V2TaNbO8 (C222) by SCAN -> net magnetic moment 0.33 μB/atom
bcc Fe (Im-3m), (111) surface, 9.8 Å film by DFT-LDA -> net magnetic moment 2.38 μB/atom
LiNiO2 (C2/m), (100) surface, 9.5 Å film by GGA-PBEsol -> net magnetic moment 0.26 μB/atom
Bh CoPt (11-20) surface (P-6m2), 5.4 Å film by GGA-PBE -> net magnetic moment 1.18 μB/atom
B2 NiMn (Pm-3m) by BLYP -> net magnetic moment 2.14 μB/atom
NiAs-type chromium monotelluride (10-10) surface, 14.3 Å film by GGA-PBE -> net magnetic moment 1.97 μB/atom
monoclinic BrCl<sub>5</sub>Co<sub>2</sub>Ni (Cm) by vdW-DF2 -> net magnetic moment 0.89 μB/atom
orthorhombic MnTa (Cmmm) by GGA-PBE -> net magnetic moment 0.28 μB/atom
Br<sub>8</sub>CoZn<sub>3</sub>, 2D sheet by GGA-PBEsol -> net magnetic moment 0.25 μB/atom
monoclinic CoF<sub>4</sub>Li (010) surface (P2<sub>1</sub>/c), 9.6 Å film by PBE+U (remark: not the ground state) -> net magnetic moment 0.67 μB/atom
WCo (P-6m2), (11-20) surface, 6.7 Å film by RPBE -> net magnetic moment 0.34 μB/atom
hcp Ni (P63/mmc) by r2SCAN+rVV10 -> net magnetic moment 0.68 μB/atom; vs lab value: Ni (Fm-3m): saturation moment per atom = 0.606 μB (at absolute zero)
cubic LiMnPd<sub>2</sub> (110) surface (Fm-3m), 4.3 Å film by GGA-PBEsol -> net magnetic moment 1.16 μB/atom
Mn4CoNiCu2Sb4 (I-42m) by GGA-PBE -> net magnetic moment 1.41 μB/atom
rhombohedral ferrous chloride (R-3m), 2D sheet, 3 layers by GGA-PBE -> net magnetic moment 1.33 μB/atom
hexagonal CoFe (11-20) surface (P-6m2), 8.7 Å film by GGA-PBE -> net magnetic moment 2.24 μB/atom